DFT results

transition-state theory on HSE06-D3(BJ)//r2SCAN+rVV10 run on amorphous SiO₂ film surface with an areal OH density of 4.1/nm², reaction [C7H17NO2Si]H* + Hf(NMe2)4 → [C7H17NO2Si]Hf(NMe2)3* + HNMe2 (Hf(NMe2)4 = tetrakis(dimethylamido)hafnium) at a full inhibitor layer of (3-aminopropyl)triethoxysilane (bound by APTES + H* → SiC7H18NO2* + C2H6O; 1.4 per nm²), 1.45 nm² cell, gas at 10 Pa (remark: not checked against measurements; a higher saddle may lie on the way; one patch of a glass that a learned potential made; the slab has a lower form; with estimated vibrations) finished: common logarithm of the net per-site reaction rate in s⁻¹ at 150 °C, competition from other reactions ignored = 1.1, common logarithm of the net per-site reaction rate in s⁻¹ at 250 °C, competition from other reactions ignored = 0.4, common logarithm of the net per-site reaction rate in s⁻¹ at 350 °C, competition from other reactions ignored = -0.1
transition-state theory on rev-vdW-DF2//r2SCAN+rVV10 run on amorphous HfO₂ film surface with an areal OH density of 6.7/nm², reaction Hf(NMe2)4 → HfC8H24N4(H)* (in which the surface's O-H bond parts, with what it took from the surface in brackets; Hf(NMe2)4 = tetrakis(dimethylamido)hafnium) at a full inhibitor layer of (diethylamino)trimethylsilane (bound by SiMe3(NEt2) + H* → SiC3H9* + C4H11N; 2.5 per nm²), 1.19 nm² cell, gas at 10 Pa (remark: not checked against measurements; a product has no bond to the surface, and might desorb; one patch of a glass that a learned potential made; the product can fall back, so it assumes a further step that takes 1 s; with estimated vibrations) finished: common logarithm of the net per-site reaction rate in s⁻¹ at 150 °C, competition from other reactions ignored = -15.8, common logarithm of the net per-site reaction rate in s⁻¹ at 250 °C, competition from other reactions ignored = -16.8, common logarithm of the net per-site reaction rate in s⁻¹ at 350 °C, competition from other reactions ignored = -17.4
transition-state theory on rev-vdW-DF2//r2SCAN+rVV10 run on clean W(110), reaction Hf(NEtMe)4 → C12H31HfN4* + H* (by C-H scission; Hf(NEtMe)4 = tetrakis(ethylmethylamido)hafnium) at a full inhibitor layer of acetic acid (bound by AcOH → C2H3O2* + ½ H2; 7.4 per nm²), 1.48 nm² cell, gas at 10 Pa (remark: not checked against measurements; from a constrained structure, not a true saddle; the final products' energy is unknown; the inhibitors move aside, over an unknown barrier; with estimated vibrations) finished: common logarithm of the net per-site reaction rate in s⁻¹ at 150 °C, competition from other reactions ignored = -46.8, common logarithm of the net per-site reaction rate in s⁻¹ at 250 °C, competition from other reactions ignored = -39.2, common logarithm of the net per-site reaction rate in s⁻¹ at 350 °C, competition from other reactions ignored = -34.1
transition-state theory on rev-vdW-DF2//r2SCAN+rVV10 run on amorphous Al2O3 with 7.2 OH per nm², reaction O-H* + AlMe2(OiPr) → O-AlMe2* + iPrOH (AlMe2(OiPr) = isopropoxodimethylaluminium) at a full inhibitor layer of bis(dimethylamino)dimethylsilane (bound by SiMe2(NMe2)2 + H* → SiC4H12N* + C2H7N; 1.8 per nm²), less one molecule per cell,, 1.11 nm² cell, gas at 10 Pa (remark: not checked against measurements; one patch of a glass that a learned potential made; the slab has a lower form; with estimated vibrations) finished: common logarithm of the net per-site reaction rate in s⁻¹ at 150 °C, competition from other reactions ignored = 4.2, common logarithm of the net per-site reaction rate in s⁻¹ at 250 °C, competition from other reactions ignored = 4.3, common logarithm of the net per-site reaction rate in s⁻¹ at 350 °C, competition from other reactions ignored = 4.3
transition-state theory on r2SCAN+rVV10 run on clean TiN(100) surface, reaction MoO2Br2 → MoO2Br* + Br* at a full inhibitor layer of butanethiol (bound by BuSH → C4H9S* + ½ H2; 5.6 per nm²), less one molecule per cell,, 1.78 nm² cell, gas at 10 Pa (remark: not checked against measurements; from a constrained structure, not a true saddle; its electronic state is in doubt; other bonds change too; the inhibitors move aside, over an unknown barrier; the reference layer relaxed to a lower form; the top may be a constrained point on the way into the layer; with estimated vibrations) finished: common logarithm of the net per-site reaction rate in s⁻¹ at 250 °C, competition from other reactions ignored = -2.7, common logarithm of the net per-site reaction rate in s⁻¹ at 400 °C, competition from other reactions ignored = -2.4, common logarithm of the net per-site reaction rate in s⁻¹ at 550 °C, competition from other reactions ignored = -2.1
transition-state theory on r2SCAN+rVV10 run on clean Ru(0001), reaction Ta(NMe2)5 → C10H29N5Ta* + H* (by C-H scission; Ta(NMe2)5 = pentakis(dimethylamido)tantalum) at a full inhibitor layer of (dimethylamino)trimethylsilane (bound by SiMe3(NMe2) → SiC5H14N* + ½ H2; 1.9 per nm²), less one molecule per cell,, 1.57 nm² cell, gas at 10 Pa (remark: not checked against measurements; assumes that the H is carried off; with estimated vibrations) finished: common logarithm of the net per-site reaction rate in s⁻¹ at 150 °C, competition from other reactions ignored = 2.3, common logarithm of the net per-site reaction rate in s⁻¹ at 250 °C, competition from other reactions ignored = 1.2, common logarithm of the net per-site reaction rate in s⁻¹ at 350 °C, competition from other reactions ignored = 0.0
transition-state theory on optB88-vdW//r2SCAN+rVV10 run on amorphous Si₃N₄ surface with 4.3 NH₂ nm⁻² and 4.3 NH nm⁻², reaction C2H3O2* + H2 → AcOH + H* at a full inhibitor layer of acetic acid (bound by AcOH + NH2* → C2H3O2* + NH3; 4.3 per nm²), 1.16 nm² cell, gas at 10 Pa (remark: r2SCAN+rVV10 missed its lab check on layers' densities and losses; its edge-sharing tetrahedra may be unusually reactive; one patch of a glass that a learned potential made; the loss may only thin the layer; the slab has a lower form) finished: common logarithm of the net per-site reaction rate in s⁻¹ at 150 °C, competition from other reactions ignored = -22.0, common logarithm of the net per-site reaction rate in s⁻¹ at 250 °C, competition from other reactions ignored = -17.5, common logarithm of the net per-site reaction rate in s⁻¹ at 350 °C, competition from other reactions ignored = -14.4, common logarithm of the net per-site reaction rate in s⁻¹ at 450 °C, competition from other reactions ignored = -12.2